Calculated properties

[HSE06] CaLaCu in Cmcm: minimum optical phonon frequency ω_min at the Γ point (imaginary modes negative) = 46.82 cm^-1
[r2SCAN] CuGaC4N4 in P-43m, [111] axis strained uniaxially by +1.5%: minimum optical phonon frequency ω_min at the Γ point (imaginary modes negative) = 62.03 cm^-1, relative permittivity ε_r (electronic contribution, averaged over directions) = 2.783, n_∞ (orientational average) = 1.668, linear birefringence (e-ray index minus o-ray index) = 0.016
[HSE12s] HfFeGa5 in P4/mmm: minimum optical phonon frequency ω_min at the Γ point (imaginary modes negative) = 99.02 cm^-1
[LDA] CsCl-type CoSi in Pm-3m, -2.25% biaxial strain in the (001) plane: minimum optical phonon frequency ω_min at the Γ point (imaginary modes negative) = 272.4 cm^-1
[r2SCAN] Ru4NiPdAl4 in Amm2, -1.5% uniaxial strain along [001], other dimensions held: minimum optical phonon frequency ω_min at the Γ point (imaginary modes negative) = -41.37 cm^-1
[r²SCAN+D3(BJ)] lithium iodide in P-3m1, [1-100] axis strained uniaxially by +0.5%: minimum optical phonon frequency ω_min at the Γ point (imaginary modes negative) = 47.36 cm^-1
[CAM-B3LYP] RbScO2 in P6_3/mmc, [1-100] axis strained uniaxially by +1%: minimum optical phonon frequency ω_min at the Γ point (imaginary modes negative) = 67.86 cm^-1
[LDA] BaSrAuAs in F-43m: minimum optical phonon frequency ω_min at the Γ point (imaginary modes negative) = 63.04 cm^-1